First-principles data

We ran Stillinger-Weber (force field) on Hg2TeS [P-4m2] and found that its volume is 29.1 Å³ per atom.